PET-MAD-S 1.6 (machine-learned potential) run on Heusler TaRu2Al finished: atomic volume = 14.5 Å³ per atom
PBEsol run on ordered Sn0.5Si0.5O2 (space group R-3m, rhombohedral) finished: atomic volume = 22.4 Å³ per atom
MACE-MPA-0 (machine-learned potential) run on lanthanum titanium aluminum oxide (LaTiAl2O6) (space group P-3m1, trigonal) finished: enthalpy of formation = -3.02 eV atom⁻¹
PBEsol run on KBaZrNbO6 (space group F-43m, cubic), under biaxial strain of +0.8% in the (001) plane finished: lowest Γ-point phonon frequency excluding acoustic modes (imaginary reported as negative) = 65.00 1/cm, ⟨ε∞⟩ = 5.373, polarization-averaged long-wavelength refractive index = 2.318, birefringence (ne − no) = 0.001